With PET-OMAD-S (machine-learned potential), we obtain for triclinic Li2TlGaSe2Te2 in #1 a formation energy from the elements of -0.58 eV/atom.

With DFT-PBEsol, we obtain for orthorhombic In3VO4 in #44 a formation energy from the elements of -1.52 eV/atom.

Calculations on tetragonal Zr4Ti4Ag3Au in #107 with DFT-r2SCAN yield a formation energy from the elements of -0.14 eV/atom.

Calculations on tetragonal Al7AsSb6 in #119 with r2SCAN+rVV10 yield a formation energy from the elements of -0.27 eV/atom.

Calculations on Fe3Pd8 in C2/m with DFT-PBEsol yield a formation energy from the elements of -0.08 eV/atom.

Calculations on monoclinic CrPS3 in #12 with rev-vdW-DF2 yield a formation energy from the elements of -0.46 eV/atom.

Calculations on orthorhombic Al3Ga4N4P3 in #44 with OFR2 (remark: doubtful: it includes the strain energy of another functional's geometry) yield a formation energy from the elements of -0.55 eV/atom.

Calculations on Ti5W4Al in P4/mmm with SevenNet-l3i5 (machine-learned potential) yield a formation energy from the elements of -0.25 eV/atom.

With DFT-PBEsol, we obtain for β-quartz silica a formation energy from the elements of -2.85 eV/atom. In the lab, SiO2 (phase not stated) shows a formation enthalpy of -910.9 kJ/mol (298.15 K, solid).

Calculations on Ba4Ga3Pb in Pmm2 with DFT (LDA) (remark: doubtful: it includes the strain energy of another functional's geometry) yield a formation energy from the elements of -0.42 eV/atom.

Calculations on ThMn12-type LaFe12 with DFT-PBEsol yield a formation energy from the elements of 0.07 eV/atom.

With DFT-PBEsol, we obtain for KBaTa2O6 in Fm-3m a formation energy from the elements of -2.93 eV/atom.

Calculations on TaCo6Ti5 in Cmmm with DFT-PBEsol yield a formation energy from the elements of -0.36 eV/atom.

With PET-OMat-S (machine-learned potential), we obtain for cubic Cr3Ni in #223 a formation energy from the elements of 0.08 eV/atom.

Calculations on monoclinic Ca2FeN2 in #12 with MS0 (remark: not the ground state; doubtful: it includes the strain energy of another functional's geometry) yield a formation energy from the elements of -0.72 eV/atom.

Calculations on monoclinic Y2Pt6Al in #12 with SCAN (remark: doubtful: it includes the strain energy of another functional's geometry) yield a formation energy from the elements of -1.27 eV/atom.

Calculations on rhombohedral Mg4RhCd2Ag in #166 with SCAN+rVV10 (remark: doubtful: it includes the strain energy of another functional's geometry) yield a formation energy from the elements of -0.30 eV/atom.

With DFT-PBEsol, we obtain for cubic MnFe15 in #221 a formation energy from the elements of 0.02 eV/atom.

Calculations on monoclinic VWRu2Ni4Si10 in #5 with DFT-r2SCAN yield a formation energy from the elements of -0.32 eV/atom.

Calculations on orthorhombic Al3In3P2As3Sb in #25 with DFT-PBEsol yield a formation energy from the elements of -0.27 eV/atom.

Calculations on monoclinic Pt3Ni4Sn in #12 with optPBE-vdW (remark: doubtful: it includes the strain energy of another functional's geometry) yield a formation energy from the elements of -0.13 eV/atom.

With MS-PBEl, we obtain for monoclinic LaWN3 (lanthanum tungsten nitride) in #12 (remark: doubtful: it includes the strain energy of another functional's geometry) a formation energy from the elements of -0.79 eV/atom.

With PBEsol+D3(BJ), we obtain for Ba5Bi2OTe in P4/mmm (remark: doubtful: it includes the strain energy of another functional's geometry) a formation energy from the elements of -1.52 eV/atom.

With PET-OMAD-S (machine-learned potential), we obtain for triclinic Cs2H2SSe in #2 (0% unlike-species pairs, P-1 ordering) (remark: doubtful: a label or description may not fit the structure that was computed) a formation energy from the elements of -0.77 eV/atom.